Computed values

Q: What does transition-state theory on r²SCAN+rVV10 (no better than guessing on published processes) give for the initial uptake of (tert-butyl)phosphine with no inhibitor on Si(110), with one H on each top Si atom versus amorphous SiO2 with 4.1 OH per nm² (precursor at 10 Pa) (remark: this method missed its lab check on sticking probabilities; first steps on ideal surfaces, not a film's selectivity; one patch of a glass that a learned potential made; the limits are for a further step that takes 1 s or no time; the slab has a lower form; this approach missed its lab check on selectivity; uptake on SiO2 may be too low)?
A: The lower limit of log10 of the uptake rate on H-terminated Si(110) over that on SiO2 (400 °C) is 2.4, the lower limit of log10 of the uptake rate on H-terminated Si(110) over that on SiO2 (500 °C) is 2.3, the lower limit of log10 of the uptake rate on H-terminated Si(110) over that on SiO2 (600 °C) is 2.2, the upper limit of log10 of the uptake rate on H-terminated Si(110) over that on SiO2 (400 °C) is 6.3, the upper limit of log10 of the uptake rate on H-terminated Si(110) over that on SiO2 (500 °C) is 5.6 and the upper limit of log10 of the uptake rate on H-terminated Si(110) over that on SiO2 (600 °C) is 5.1.